Calculated properties

formula; symmetry; system; functional; remark; result
PbSnO2; P4mm; -2% uniaxial strain along [001]; PBE+D3(BJ); -; "lattice parameter a 3.929 Å; lattice constant c 4.761 Å; ρ_calc 8.088 g/cm3; nearest-neighbor distance averaged over all atoms 2.256 Å; distance from tin to the closest atom in its first coordination shell 2.220 Å; largest Sn–ligand distance in the first coordination shell 2.220 Å"
Ti3Mn3Sn2; P-6m2; -; PBE; doubtful; "lattice parameter a 5.820 Å; lattice constant c 4.496 Å; ρ_calc 6.872 g/cm3; nearest-neighbor distance averaged over all atoms 2.779 Å; distance from titanium to the closest atom in its first coordination shell 2.749 Å; largest Ti–ligand distance in the first coordination shell 3.071 Å"